According to rev-vdW-DF2, the reaction Al(CH3)I* → AlI* + CH3* on Al-terminated D023-ZrAl3(110) (remark: this method missed its lab check) has an activation energy from the adsorbed reactant of 0.40 eV.
According to HSE06, the complex formed by a substitutional iron impurity at the gallium site and a substitutional germanium impurity at the gallium site in gallium nitride (charge +1, spin 5/2, about Cs symmetry, nucleus: Ga with 4 N at 1.95 Å, 3.19 Å from the atom with the most spin) (remark: the isotropic part lacks core polarization) has a gallium-69 hyperfine parameter along the principal axis of weakest coupling of 3.77 MHz, a ⁶⁹Ga principal hyperfine coupling constant (second largest in magnitude) of 4.49 MHz and a ⁶⁹Ga principal hyperfine coupling constant (largest in magnitude) of 7.55 MHz.